LaRhPd (Imma) by DFT (r2SCAN) → occupation n_5d per La atom 2.2, lanthanum 5d band centre (filled states only, Fermi level at zero) -2.80 eV, occupation n_4f per La atom 0.2, lanthanum 4f band centre (filled states only, Fermi level at zero) -2.10 eV, occupation n_4d per Rh atom 8.3, rhodium 4d band centre (filled states only, Fermi level at zero) -2.27 eV